{"formula": "single F-for-O substitution in an amorphous InGaZnO4 model obtained by cooling at 270 K ps⁻¹", "xc": "DD-PBE0", "remark": "a learned potential made the glass; not checked against measurements; the sites that gave a value needn't be typical", "site-to-site standard deviation of the oxygen vacancy filling energy (from ½F2, charge 0 → +1, EF at the conduction band minimum) [eV]": 0.41, "site-to-site standard deviation of the oxygen vacancy filling energy (from ½F2, charge +2 → +1, EF at the conduction band minimum) [eV]": 0.57}